Computed values

When Pb3HfZr2Se9 (space group P3m1) (at 4 GPa) is calculated with mBJ, the calculated band gap is 0.5 eV.
We ran r²SCAN on Ba$_{2}$STe (space group R$\bar{3}$m) (biaxial ε$_{∥}$ = +0.75%, (0001) plane) and found that its volume is 39 Å³/atom.
We ran GGA-PBEsol on trigonal lithium hexafluorozirconate (ε$_{biax}$ = +1% in the (0001) plane, all other strains zero) and found that its lowest optical phonon at the zone centre (negative if imaginary) is 160.8 cm⁻¹, its mean electronic relative permittivity is 2.347, its long-wavelength refractive index (mean over directions) is 1.532 and its birefringence (extraordinary less ordinary index) is 0.010.
When Al$_{2}$Ru (space group P$\bar{3}$m1) (lattice parameters set to Al$_{2}$Cu values) is calculated with revPBE, the lowest optical phonon at the zone centre (negative if imaginary) is 167.4 cm⁻¹.
We ran B3PW91 on CsBaI$_{3}$ (space group Pm$\bar{3}$m) (lattice parameters set to CsPbI$_{3}$ values) and found that its calculated smallest direct gap is 4.997 eV.
When B2 YRh (space group Pm$\bar{3}$m) is calculated with PET-OMAD-S (machine-learned potential), the bulk modulus is 110 GPa.
When InScNiO$_{4}$ (space group I4mm) is calculated with GGA-PBEsol, the density of states within about 0.2 eV of the Fermi level is 0.265 states/eV per atom, the spin polarisation near the Fermi level is -45.94 % and the largest spin moment on one atom is 0.372 μB.
When GeSi5 (space group Pmma) (at 1.5 GPa) is calculated with GGA-PBEsol, the calculated band gap is 0.5 eV.
When NiPtAg6Cu8 (space group Pm) (-1.2% biaxial strain in the (010) plane) is calculated with PET-OMAD-S (machine-learned potential), the energy relative to the unstrained cell is 2.820 meV/atom and the mean in-plane stress, positive in tension is -2.768 GPa.
When Nb5MoN6 (space group P-6m2) (-1% biaxial strain in the (0001) plane) is calculated with DFT-LDA, the density of states within about 0.4 eV of the Fermi level is 0.276 states/eV per atom, the energy relative to the unstrained cell is 5.149 meV/atom and the mean in-plane stress, positive in tension is -7.931 GPa.
We ran PBE+U on LiLaMnO$_{4}$ (space group P4/nmm) and found that its volume is 12 Å³/atom.
When W4S3Se5 (space group P3m1) (P3m1 order with 15% unlike pairs) is calculated with PBE+D3(BJ), the energy relative to the P3m1 order with 30% unlike pairs is 2.150 meV/atom.